We ran r2SCAN+rVV10 on amorphous hafnium tantalum zirconium oxide (Ta/(Hf+Ta+Zr) = 0.17, Zr/(Hf+Ta+Zr) = 0.07) (remark: a learned potential made the glass) and found that its ε_∞ is 4.47 and its ε_static is 21.2.